Simulation summary

* Si, Sb_{Si}-Te_{Si} complex, charge 0, spin 1/2, about C3v symmetry, nucleus: Si with 4 Si at 2.36 Å, 4.46 Å from the atom with the most spin, mean of 3 alike: PBEsol on HSE06 geometries (remark: the cell is far too small for this state; the isotropic part lacks core polarization) ²⁹Si a_iso -24.1 MHz, axial component b of the ²⁹Si hyperfine tensor (A∥ = a + 2b) 0.09 MHz
* 4H-SiC, S_{C}-S_{C} complex, 4H polytype, charge +1, spin 1/2, on the hexagonal site of C and the quasi-cubic site of C, about Cs symmetry, nucleus: Si with 3 C at 1.84 to 1.86 Å and 1 S at 2.29 Å, with the most spin: r2SCAN on HSE06 geometries (remark: the isotropic part lacks core polarization) ²⁹Si a_iso -91.4 MHz, axial component b of the ²⁹Si hyperfine tensor (A∥ = a + 2b) -31.3 MHz
* β-Si3N4, Ir_{i} defect, charge -2, spin 1/2, about C3h symmetry, nucleus: Si with 4 N at 1.72 to 1.74 Å, 6.05 Å from the atom with the most spin, mean of 6 alike: HSE06 hybrid DFT (remark: this charge is never the stable one; the isotropic part lacks core polarization) ²⁹Si a_iso -1.15 MHz, axial component b of the ²⁹Si hyperfine tensor (A∥ = a + 2b) -0.05 MHz